DFT results

1. corundum (aluminium oxide), pair made of Al-site Si and H in an interstitial position, in its lowest form at each charge: DFT (r2SCAN) (remark: not checked against measurements) defect relaxation volume for q = 0 6.5 Å^3, biaxial strain coefficient of the formation energy, (001) plane, tensile strain positive, charge state q = 0 -299 meV/%, lowest slope of formation energy vs. tensile strain among defect orientations, uniaxial stress along [100], charge 0 -210 meV/%, dE_f/dε for uniaxial stress ∥ [100] (ε > 0 in tension, q = 0, max. over orientations) -43 meV/%